DD-RSH-CAM gives W incorporated on the Al sublattice (W_Al) in zincblende aluminum phosphide [#216] a luminescence band width at 300 K for capture of a hole by the defect with charge 0 of 0.29 eV. HSE06 gives interstitial N in ceria (CeO2) [Fm-3m] (remark: a lower state may be missing; this method missed its lab check on levels) a luminescence band width at 300 K for capture of a hole by the defect with charge +1 of 0.68 eV. DD-RSH-CAM predicts that W on Li's site in ferroelectric LiTaO3 [R3c] (remark: an unsure finite-size correction) has a luminescence band width at 300 K for capture of a hole by the defect with charge +4 of 0.79 eV. HSE06 predicts that Ti incorporated on the Hf sublattice (Ti_Hf) in monoclinic hafnium oxide [#14] (remark: this method missed its lab check on levels) has a luminescence band width at 300 K for capture of a hole by the defect with charge -1 of 0.69 eV. HSE06 gives vanadium incorporated on the Al sublattice in sapphire (alumina) (remark: this method missed its lab check on levels) a luminescence band width at 300 K for capture of a hole by the defect with charge -1 of 0.77 eV. DD-RSH-CAM gives Rh incorporated on the Si sublattice (Rh_Si) in α-silicon nitride (substitutional on Wyckoff letter c (multiplicity 6), nitrogen coordination number 4, mean neighbour distance 1.74 Å) a luminescence band width at 300 K for capture of a hole by the defect with charge -2 of 0.71 eV. DD-RSH-CAM gives C incorporated on the B sublattice (C_B) in h-boron nitride [#194] (remark: this method missed its lab check on levels) a luminescence band width at 300 K for capture of a hole by the defect with charge 0 of 0.67 eV. DD-RSH-CAM predicts that Mn incorporated on the Zn sublattice (Mn_Zn) in wurtzite zinc oxide [#186] (remark: this method missed its lab check on levels) has a PL FWHM (300 K, electron capture, initial charge +1) of 0.80 eV. DD-RSH-CAM gives La on Zr's site in HfZrO4 [P21] (an ordered alloy) (remark: this method missed its lab check on levels) a PL FWHM (300 K, electron capture, initial charge 0) of 0.85 eV. DD-RSH-CAM predicts that Ta on Ti's site in rutile TiO2 [P42/mnm] (remark: this method missed its lab check on levels) has a luminescence band width at 300 K for capture of a hole by the defect with charge 0 of 0.69 eV. HSE06 gives Bi on In's site in InAl7N8 [Cm] (an ordered alloy) a PL FWHM (300 K, electron capture, initial charge +2) of 0.64 eV. DD-RSH-CAM predicts that Au incorporated on the Ga sublattice (Au_Ga) in wurtzite gallium nitride has a luminescence band width at 300 K for capture of a hole by the defect with charge -1 of 0.43 eV. HSE06 predicts that Ni incorporated on the Al sublattice (Ni_Al) in ordered Sc₀.₁₂₅Al₀.₈₇₅N [#8] (chemically ordered alloy, 2a site, 4 N neighbors, mean bond length 1.91 Å) (remark: this method missed its lab check on levels) has a PL FWHM (300 K, electron capture, initial charge 0) of 0.60 eV. HSE06 gives Ce incorporated on the Ga sublattice (Ce_Ga) in indium gallium zinc oxide [#160] (remark: not checked against measurements) a luminescence band width at 300 K for capture of a hole by the defect with charge 0 of 0.68 eV. HSE06 predicts that an interstitial N atom (Nᵢ) in 3C-silicon carbide [#216] (remark: a lower state may be missing; this method missed its lab check on levels) has a luminescence band width at 300 K for capture of a hole by the defect with charge 0 of 0.54 eV. HSE06 gives an interstitial Mo atom (Moᵢ) in CuAu-ordered Ga₀.₅Al₀.₅As [#115] (chemically ordered alloy) (remark: a lower state may be missing; this method missed its lab check on levels) a PL FWHM (300 K, electron capture, initial charge +1) of 0.22 eV.